Calculated properties

Task: estimate the PBEsol result for TiRhSi [Pnma].
Answer: N(E) within ~0.4 eV of EF 0.729 states/eV per atom